Q: What does r2SCAN give for an O atom (neighbours Ga at 1.93 Å (which has 5 O), In at 2.09 Å (5 O), In at 2.11 Å (6 O), In at 2.16 Å (6 O); 3.86 Å from the defect) at interstitial H (charge -1; as H on metal; nearest metals In at 1.9 Å, Zn at 1.9 Å, In at 2.3 Å, Ga at 3.1 Å and In at 3.3 Å) in reduced-density amorphous InGaZnO₄ (ρ = 4.75 g cm⁻³) (remark: not checked against measurements; a learned potential made the glass; usually not the lowest form at this charge; includes a lasting rearrangement of the glass; without the cell's charged background, about 0.2 eV higher per unit of positive charge; with the core hole its sign may differ)?
A: The initial-state ΔBE(O 1s) vs. the O mean in the defect-free film is -0.70 eV and the initial-state contribution to the O 1s binding energy shift, referenced to the same atom with no defect present is -0.40 eV.